First-principles data

1. Ag4CuNiSn2 [Pm]: GGA-PBEsol enthalpy of formation 0.01 eV per atom
2. CdHg3STe3 [Pmm2]: Stillinger-Weber (force field) (remark: without LO-TO splitting) highest-frequency Γ mode without LO–TO splitting 326 1/cm
3. hexagonal CuTiN2 [P6_3/mmc]: GGA-PBE N(E) within ~0.2 eV of E_F 0.718 states/eV per atom
4. MoSTe, two-dimensional structure: r2SCAN+D3(BJ)-ATM in-plane ⟨Y_2D⟩ 103.0 N/m
5. tetragonal Tl3BrI2 [P4/mmm]: PET-OMAD-S (machine-learned potential) bulk modulus K 22 GPa
6. lithium niobite (LiNbO2): r²SCAN computed direct gap E_g,dir 1.844 eV
7. rhombohedral bismuth manganite [R3m]: r2SCAN+rVV10 N(E) within ~0.2 eV of E_F 0.123 states/eV per atom, spin polarization near E_F 100 %, largest atomic spin magnetic moment 3.807 μB [experimental value: BiMnO3 (monoclinic perovskite, C2): ordered moment 3.2 μB (for Mn, 20 K, neutron powder diffraction)]
8. rhombohedral nickel monoaluminide [R-3m], +1.5% (0001) biaxial strain: GGA-PBEsol a-axis lattice constant 2.741 Å, lattice constant c 11.49 Å, ρ_calc 5.706 g/cm^3, mean nearest-neighbour distance 2.485 Å, minimum first-shell coordination distance d_min of Al 2.485 Å, longest Al bond length in the first coordination shell 2.741 Å [experimental value: unstrained NiAl (Pm-3m): density 5.86 g/cm³]
9. rock-salt AgF [Fm-3m]: GGA-PBEsol average v_F 2.137 10⁵ m/s
10. hexagonal K6MnTe4 [P6_3mc], opposite spins on successive (0001) layers: SCAN (remark: doubtful: it includes the strain energy of another functional's geometry) energy difference ΔE with respect to the ferromagnetically initialised state -1.43 meV per Mn atom
11. ZrMo2 Laves phase, +1.6% (001) biaxial strain, out-of-plane dimension fixed: PET-OMat-S (machine-learned potential) softest optical mode frequency at q = 0 (negative if unstable) 155.3 1/cm
12. tetragonal CaCd2 [I4/mmm]: GGA-PBEsol V/N 24.4 Å^3/atom
13. NiAs-type MoN [P63/mmc], +1.5% biaxial strain in the (11-20) plane: PET-OMAD-S (machine-learned potential) E(ε) − E(0) 8.841 meV atom⁻¹, average in-plane stress (σ_xx + σ_yy)/2 (tensile > 0) 9.579 GPa
14. cubic CuAlCr4S8 [F-43m], +1% (111) biaxial strain: PET-OMat-S (machine-learned potential) V/N 17.8 Å^3/atom
15. cubic perovskite strontium hafnium sulfide: GW (G0W0@PBE) computed direct gap E_g,dir 1.973 eV
16. tetragonal BaPbHf2O6 [P4/mmm], -4.5% (001) biaxial strain: GGA-PBEsol (remark: without LO-TO splitting) highest-frequency Γ mode without LO–TO splitting 727 1/cm
17. trigonal SiNb2N3 [P-3m1], -1.2% (0001) biaxial strain: GGA-PBE a-axis lattice constant 2.826 Å, lattice constant c 16.73 Å, ρ_calc 7.347 g/cm^3, mean nearest-neighbour distance 2.061 Å, minimum first-shell coordination distance d_min of N 1.912 Å, longest N bond length in the first coordination shell 2.201 Å
18. tistarite (titanium(III) oxide): optB86b-vdW (remark: doubtful) N(E) within ~0.2 eV of E_F 0.401 states/eV per atom
19. cubic K3LaI6 [Fm-3m], in the K3LaBr6 lattice: vdW-DF-cx m_e* 0.64 m0
20. trigonal AuInSe2 [P3m1]: GGA-PBEsol enthalpy of formation -0.21 eV per atom
21. SnGeO2 [Cmc21]: r²SCAN harmonic average of the effective mass of holes over crystal directions 0.954 m0
22. cubic ordered Sc0.25Ga0.75N [Pm-3m]: GFN1-xTB (tight binding) longitudinal sound speed in the polycrystalline material 5.690 km/s, transverse wave speed c_T in a polycrystalline solid 3.740 km/s, Debye characteristic temperature from elastic data 570.3 K
23. rhombohedral Au3Cu3Sn2 [R-3m]: GGA-PBE computed energy gap 0.00 eV
24. orthorhombic PbSrHf2O6 [Pmm2]: WC (remark: doubtful: it includes the strain energy of another functional's geometry) enthalpy of formation -2.98 eV per atom